Computed values

an antiparallel bilayer of PtSe2 on SnS2 midway between AbC AcB and AbC BaC stacking (sites lettered from the bottom, anions in capitals, strained to a common lattice) was studied in HSE06-D3(BJ) on r2SCAN+rVV10 geometries (remark: not checked against measurements; sensitive to the layer spacing, which this method didn't relax), where its energy difference relative to the AbC AcB stacking configuration equals 32.66 meV per unit cell. A C atom (bonded to 3 H and C; one of 2 alike) of gaseous 2-butyne (in the isolated-molecule limit) was studied in HSE06 ΔSCF on r2SCAN+rVV10 geometries, where its carbon 1s ionisation energy referred to the vacuum level and calibrated against one measured line equals 291.42 eV and its XPS chemical shift of C 1s vs. C bonded to 4 H in CH₄(g) equals 0.58 eV. Within a mean-field microkinetic model on RPBE//rev-vdW-DF2 (worse than guessing on published processes), Rh thermal ALD on Rh(111) with Rh(CH₂CHCH₂)(CO)₂ as the precursor and (CH₃)₂NNH₂ as the co-reactant (doses: 10 Pa for 2 s then 100 Pa for 10 s, with 5 s purges) (remark: this model missed its lab check; the model has no sink for the precursor's carbon, so any that stays limits growth; no growth of Rh, with solid C favoured; that may be false, as this functional puts deposition too far uphill) is found to have a net per-cycle Rh growth at 100 °C of 0.00 atoms/nm². SrMg [Pm-3m] was studied in r2SCAN + Boltzmann transport with electron-phonon scattering (remark: this method missed its lab check on Hall coefficients for a constant mean free path), where its ordinary low-field Hall coefficient RH at 295 K (negative for electrons) equals 1.85 ×10⁻¹⁰ m³/C and its phonon-limited Hall mobility μH at 295 K equals 10 cm²/Vs.